{"formula": "Ag2GeTe3", "sg": "Cc, no. 9", "case": "(010) surface, film 13.3 angstroms in thickness", "xc": "DFT (r2SCAN)", "conduction band minimum below the vacuum level [eV]": 4.65}
{"formula": "Mn2Ga", "sg": "Fmmm", "xc": "hybrid DFT (HSE06)", "D(E) averaged from about 0.4 eV below to about 0.4 eV above EF [states/eV per atom]": 0.276, "spin polarization around the Fermi energy [%]": 5.33, "maximum atom-resolved spin moment [μB]": 4.137}
{"formula": "CCaLa2Sn", "sg": "P2/m, no. 10", "case": "In replacing Sn, 1 of 6 replaced", "xc": "DFT (LDA)", "remark": "doubtful: it includes the strain energy of another functional's geometry", "ΔE_sub [eV]": 1.09}
{"formula": "trinickel boride (Ni3B)", "sg": "Cmcm, no. 63", "xc": "DFT (PBEsol)", "θD from the mean sound velocity [K]": 471.5}
{"formula": "V3PtN", "sg": "C2/m", "case": "(100) surface, 13.2 Å film", "xc": "DFT (r2SCAN)", "surface energy per unit area [J m-2]": 2.66}
{"formula": "CaSiN2", "sg": "I-42d", "case": "Ge substituting for Si, 1 in 16", "xc": "MACE-MPA-0 (machine-learned potential)", "ΔE_sub [eV]": 2.33}
{"formula": "MnNi3", "sg": "P63/mmc, no. 194", "experimental value": "MnNi3 (Cu3Au type (L1_2), Pm-3m): saturation moment per atom = 1.02 μB", "xc": "AM05", "total magnetic moment per atom [μB/atom]": 1.14}
{"formula": "dinickel boride (Ni2B)", "sg": "Fm-3m, no. 225", "xc": "hybrid DFT (HSE06)", "D(E) averaged from about 0.2 eV below to about 0.2 eV above EF [states/eV per atom]": 0.232, "average Fermi velocity [10⁵ m/s]": 7.975}
{"formula": "TaW4Mo5", "sg": "P4/mmm", "case": "(101) surface, 9.3 Å film", "xc": "PET-MAD-S 1.6 (machine-learned potential)", "surface energy per unit area [J m-2]": 3.63}
{"formula": "CoGe4Ni3Pd4", "sg": "I-42m, no. 121", "xc": "SevenNet-l3i5 (machine-learned potential)", "formation energy from the elements [eV atom⁻¹]": -0.46}
{"formula": "Hf2MgNi2", "sg": "P4/mbm, no. 127", "case": "(100) surface, film 14.4 angstroms in thickness", "xc": "hybrid DFT (HSE06)", "work function Φ [eV]": 3.86}
{"formula": "Ca3CoRhO6", "sg": "R-3c", "experimental value": "a = 9.202, c = 10.73 Å (298 K, powder X-ray diffraction)", "xc": "DFT (r2SCAN)", "a-axis lattice constant [Å]": 9.139, "lattice parameter c [Å]": 10.71}